DFT results

Calculations on a Ga atom (neighbours O at 1.83, 1.84 and 1.89 Å; nearest metal Ga at 2.92 Å; 1.68 Å from the defect) with the most spin in its sphere at an O vacancy (charge +1; the missing O was bonded to 2 Ga and 1 Zn; nearest metals Ga at 1.7 Å, Ga at 1.7 Å, Zn at 2.6 Å, Ga at 3.3 Å and Zn at 3.5 Å) in amorphous In-Ga-Zn-O (In:Ga:Zn = 1:3:2) with HSE06 on r2SCAN geometries (remark: a learned potential made the glass; this form is never the stable one in HSE06) yield a net s spin on the atom (in its PAW sphere) of 0.109 electrons, a net p spin on the atom (in its PAW sphere) of 0.122 electrons and a net d spin on the atom (in its PAW sphere) of 0.007 electrons.
Calculations on P on Ga's site in alpha-Ga2O3 (space group R-3c) (neutral, 1e20 defects/cm³, averaged over directions) with HSE06 (partly with r2SCAN force constants) + T-matrix and Boltzmann transport (remark: the same calculation in r2SCAN missed its lab check) yield a lattice thermal conductivity at 300 K (free paths limited by boundaries to 20 nm) of 5.13 W/(m K), a lattice thermal conductivity at 300 K (free paths limited by boundaries to 100 nm) of 7.54 W/(m K) and a lattice thermal conductivity at 300 K (free paths limited by boundaries to 1000 nm) of 10.8 W/(m K).
With RPBE//rev-vdW-DF2, we obtain for Ru(dmbd)(CO)3 adsorbed on Ru(0001) precovered with 10.1 H per nm² (1.59 nm² cell, dmbd: 2,3-dimethylbutadiene) (remark: the same calculation in rev-vdW-DF2 missed its lab check on clean surfaces; the search may have missed a lower arrangement of the layer) an adsorption energy (negative if bound) of -0.27 eV.
Calculations on a surface O atom (bonded to H and Si, and to La of the adsorbate; 0.1 Å above the adsorbate-free surface's top heavy atom) beside the adsorbed product of the step La-O-H* + HfCl4 → La-O-HfCl3* + HCl (earlier: LaCp3 binds at O-H and loses Cp as CpH, then H2O replaces the grafted group's Cp with OH, releasing CpH (twice)) on (101)-oriented α-cristobalite SiO2 with a single-silanol surface concentration of 4.9 × 10¹⁴ cm⁻² (0.61 nm⁻² coverage) with HSE06 ΔSCF on r2SCAN+rVV10 geometries (remark: its lab check passed, but had no case like this; the product may have lower forms) yield a core-level O 1s binding energy (from the vacuum level of the adsorbate-free surface, calibrated to one measured line) of 539.13 eV and a core-level O 1s binding-energy shift (relative to the substrate's own line) of 1.18 eV.
Calculations on the aqueous conversion of [WO2(C4H3O6)(OH)(H2O)]²⁻ (distorted octahedral, singlet, ligand bound by 1 alcohol O and 1 carboxyl O, protonated at alcohol O) to [WO2(C4H3O6)(OH)]²⁻ (octahedral, singlet, ligand bound by 1 alcohol O and 2 carboxyl O, protonated at alcohol O) (balanced by liquid water; ligand, in any protonation state: L-tartrate) with LC-ωPBE-D3(BJ)/SMD//B3LYP-D4 with no outer waters (remark: not checked against measurements) yield a standard Gibbs energy change at 25 °C of -17.9 kJ/mol.
With r²SCAN, we obtain for a B-vacancy complex in diamond cubic elemental silicon (net spin moment: 1 μB for charge 0, 2 μB for charge -1) (remark: the spin is unsure) a mass-weighted displacement ΔQ between the charge states (0/-1) of 2.85 amu^½ Å and a largest displacement of an atom between the charge states (0/-1) of 0.24 Å.
Calculations on the gas-phase dissociation SiMe2(OtBu)⁺ → SiMe(OtBu) + CH3⁺ with ωB97M-V//ωB97X-D3(BJ) (remark: not checked against measurements) yield a dissociation energy at 0 K of 6.24 eV.
With r²SCAN, we obtain for Ba4Bi3 (space group No. 220) (cell and coordinates from the r²SCAN meta-GGA) (remark: without dispersion, so weakly bound layers or chains may lie too far apart) a product ρλ of resistivity and mean free path (constant mean free path) of 44.8 ×10⁻¹⁶ Ω m².
With LDA on r2SCAN+rVV10 geometries, we obtain for an isolated HfO2(011) slab of 5 cation layers cleaved from the bulk polar orthorhombic Pmn21 phase (indexed on a 3.4 × 5.1 × 3.8 Å cell, with 1 × (OH⁻ added on the positive face and H⁺ added on the negative face) per 43 Å² cell, faces named by its polarization as cut) (remark: not checked against measurements; the film left that phase as it relaxed, and what it became depends on the search; sensitive to the arrangement of H) a vacuum level at the polarization's positive face minus that at its negative face of -1.07 eV.
Calculations on ruthenium monoaluminide (space group No. 221) (pure shear stress on the (123) plane in the [-1-11] direction) with RPBE (remark: the same calculation in r2SCAN missed its lab check; in r2SCAN an instability sets in before the peak) yield an ideal shear strength (first peak of the true stress) of 15.0 GPa.
With r2SCAN ΔSCF on r2SCAN+rVV10 geometries, we obtain for an N atom (bonded to 2 C and Si, and to Ti of the surface; one of 2 alike) of intact adsorbed SiH(NMe2)3 on clean TiN(100) surface (0.86 nm⁻² coverage) (remark: its lab check passed, but had no case like this) an initial-state part of the N 1s shift (relative to the substrate's own line) of 0.92 eV.
Calculations on Ce:Hf0.5Zr0.5O2 in the antipolar Pbca phase, 6.25 cation% Ce (εxx = εyy = +1% referred to the polar phase's (001) plane, this phase's own lowest-energy orientation, one SQS realization, Hf15Zr15Ce2O64) with r²SCAN (remark: not checked against measurements) yield a shortest edge of the pseudocubic cell of 5.017 Å, a middle edge of the pseudocubic cell of 5.129 Å and a longest edge of the pseudocubic cell of 5.339 Å.
With RPBE on r2SCAN geometries, we obtain for a Ni-for-C substitution in tungsten monocarbide (space group No. 187) (remark: not checked against measurements) a solution energy (against bulk Ni and diamond) of 5.42 eV.
Calculations on C atoms dispersed at random in the lattice interstices of metallic rhodium (space group No. 225) (5.8 for every 100 atomic sites of the perfect crystal) with LDA on PBEsol geometries yield a density of states at the Fermi level of 1.3 states/(eV atom).
With r2SCAN+rVV10, we obtain for the reaction [C2H3O2]* + MoF6 → F* + [C2H3O2]MoF5 at a full inhibitor layer of acetic acid (bound by AcOH + NH2* → C2H3O2* + NH3; 4.3 per nm²), less one molecule per cell, on amorphous Si3N4 surface with 4.3 NH2 nm⁻² and 4.3 NH nm⁻² (supercell area of 1.16 nm²) (remark: not checked against measurements; its edge-sharing tetrahedra may be unusually reactive; one patch of a glass that a learned potential made; the by-product is still bonded; the slab has a lower form) a reaction energy (from the separated reactants to an intermediate that still holds the by-product) of 0.18 eV.
With rev-vdW-DF2, we obtain for the reaction IrH(PF3)4(g) + 5 AlH3(N(CH3)3)(g) → IrAl(s) + 4 AlF3(g) + 5 N(CH3)3(g) + 2 H2(g) + 4 PH3(g) (remark: this method missed its lab check, putting depositions too far uphill) an electronic reaction energy of -9.04 eV, a reaction free energy with each gas at 1 bar (200 °C) of -15.74 eV, a reaction free energy with each gas at 1 bar (300 °C) of -17.05 eV and a reaction free energy with each gas at 1 bar (400 °C) of -18.36 eV.
With PBE0-D3(BJ)//ωB97X-D3(BJ), we obtain for e + CHF2CF2 → F + C2HF3+ + 2e (dissociative ionization, gas phase) (parent molecule: 1,1,2,2-tetrafluoroethyl radical) (remark: not checked against measurements) a thermochemical threshold energy at 0 K of 12.37 eV.
Calculations on polar orthorhombic (Pca21) ZrO2 with Mg on 6.25% of the cation sites and compensating vacancies on 3.12% of the O sites ((001) film at +2% biaxial strain, one quasi-random Zr30Mg2O62 cell) with r²SCAN (remark: not checked against measurements; the polar phase is strongly distorted) yield a mean optical permittivity of 4.84.
Calculations on scission of surface-bound Si(CH3)2(CHCH2) into surface-bound Si(CH3)2 and CH2CH on Cu(111) with harmonic transition-state theory on rev-vdW-DF2 (remark: this method missed its lab check on barriers) yield a log10 of the forward rate constant in s⁻¹ (200 °C) of 3.8, a log10 of the forward rate constant in s⁻¹ (300 °C) of 5.5, a log10 of the forward rate constant in s⁻¹ (400 °C) of 6.7 and a log10 of the backward rate constant in s⁻¹ (300 °C, per site at unit coverages) of 12.2.
With DD-PBE0 on HSE06 geometries, we obtain for the complex formed by a Cu-for-Zn substitution and a N-for-O substitution in B4 zinc monoxide (charge 0, spin 1, about C1 symmetry, nucleus: Zn with 3 O at 1.96 Å and 1 N at 2.06 Å, 3.16 Å from the atom with the most spin) a quadrupole coupling eQVzz/h of ⁶⁷Zn of 16.2 MHz and a net spin on the atom (in its Voronoi cell) of 0.058 electrons.
Calculations on a F interstitial defect in alpha-gallium mononitride (at the global minimum of its migration energy profile) with HSE (remark: a rival form or path lies close; not checked against measurements) yield a lowest principal value of the elastic dipole (positive if it expands the crystal) (charge -1, Fermi level at the valence band top) of 9.4 eV, a middle principal value of the elastic dipole (positive if it expands the crystal) (charge -1, Fermi level at the valence band top) of 9.4 eV and a highest principal value of the elastic dipole (positive if it expands the crystal) (charge -1, Fermi level at the valence band top) of 12.0 eV.
Calculations on a Zn atom (bonded to 4 O; 2.71 Å from the defect) at interstitial H (charge -1; as a hydroxyl; nearest metals Zn at 2.5 Å, Zn at 2.5 Å, Zn at 2.7 Å, In at 2.9 Å and Zn at 3.1 Å) in amorphous In-Zn oxide (In:Zn = 1:2) with HSE06 on r2SCAN geometries (remark: such values missed their lab check; a learned potential made the glass; it may ionize in a larger cell; metals trap two of the electrons, and in HSE06 such forms are almost never as stable as charge +1; includes a lasting rearrangement of the glass) yield a quadrupole coupling C_Q of ⁶⁷Zn of -23.1 MHz.
With r2SCAN+rVV10, we obtain for Pca21-phase HfO2 doped with 6.25% Y and 3.12% Si (cation-site basis) and containing 1.56% compensating O vacancies (O-site basis) (unstressed, one Hf29Y2SiO63 SQS, uniform polarization inversion, polar → tetragonal → reversed polar) (remark: this method missed its lab check; real films switch at far lower fields) an intrinsic coercive field from the path's steepest slope (forward) of 11.4 MV/cm and an intrinsic coercive field from the path's steepest slope (backward) of 7.9 MV/cm.
Calculations on an O vacancy with added H (charge +3; 1.2 Å into the amorphous InGaZnO4 from the interface; nearest its centre are H at 0.0 Å, O at 1.0 Å and O at 1.8 Å) in a stack of non-crystalline SiO2 layer over a non-crystalline InGaZnO4 underlayer with PBEsol on HSE06 geometries (remark: atoms' shifts narrowly missed their lab check; one small model of the interface; includes a wider rearrangement of the stack; atoms move off their sites; the passivant doesn't stay bonded at the defect) yield an initial-state O 1s binding-energy shift caused by the defect (one atom 2.8 Å from the defect's centre, the higher in value of 2 sorts there) of 0.95 eV, an initial-state Si 2p binding-energy shift caused by the defect (one atom 2.9 Å from the defect's centre) of 0.98 eV, an initial-state In 3d binding-energy shift caused by the defect (one atom 2.9 Å from the defect's centre) of 0.49 eV, an initial-state In 3d binding-energy shift caused by the defect (one atom 3.1 Å from the defect's centre) of 1.48 eV, an initial-state O 1s binding-energy shift caused by the defect (one atom 3.2 Å from the defect's centre) of 0.60 eV and an initial-state Zn 2p binding-energy shift caused by the defect (one atom 3.3 Å from the defect's centre) of 0.52 eV.